According to r²SCAN + one-dimensional multiphonon theory with HSE06 coupling, O-site C (C_O) in HfO₂ in #29 (oxygen site having 3 hafnium neighbours, mean distance 2.10 Å, excess of spin-up over spin-down worth 1 μB at charge +1 and 0 μB at charge 0, charge +1 relaxed to a metastable form) (remark: other routes probably dominate; depends on where the coupling is taken; such values missed their lab check badly, and real capture can be far faster) has a direct multiphonon capture cross-section at 300 K (electron capture at charge +1) of 1.1e-20 cm².
At the HISS + one-dimensional multiphonon theory with HSE06 coupling level, Ga-site Al adjacent to a missing N atom (Al_Ga–v_N) in hexagonal GaN (total spin moment of 0 μB in the +3 charge state and 1 μB in the +2 charge state) (remark: one charge is never the lowest (negative U); the pair isn't bound at some charges; from an extrapolated curve; other routes probably dominate; such values missed their lab check badly, and real capture can be far faster) shows a direct multiphonon capture cross-section at 300 K (electron capture at charge +3) of 1.4e-22 cm².
At the HSE06 + one-dimensional multiphonon theory level, Sn-site Y (Y_Sn) in rutile SnO₂ in #136 (total spin moment of 1 μB in the 0 charge state and 0 μB in the -1 charge state) (remark: other routes probably dominate; such values missed their lab check badly, and real capture can be far faster) shows a direct multiphonon capture cross-section at 300 K (electron capture at charge 0) of 3.2e-22 cm², a direct multiphonon capture cross-section at 150 K (electron capture at charge 0) of 5.6e-23 cm², a direct multiphonon capture cross-section at 450 K (electron capture at charge 0) of 1.1e-21 cm², a direct multiphonon capture coefficient at 300 K (electron capture at charge 0) of 7.9e-15 cm³/s and an activation energy of the capture cross-section near 300 K (electron capture at charge 0) of 0.08 eV.
At the HISS + one-dimensional multiphonon theory with HSE06 coupling level, In-site Na (Na_In) in cubic In₂O₃ (In site surrounded by 6 O atoms averaging 2.18 Å away, m_tot(q = -1) = 1 μB, m_tot(q = -2) = 0 μB) (remark: one charge is never the lowest (negative U); the host also self-traps holes; from an extrapolated curve; near or past the s-wave limit, so it only shows fast capture; such values missed their lab check badly, and real capture can be far faster) shows a direct multiphonon capture cross-section at 300 K (hole capture at charge -2) of 1.3e-13 cm².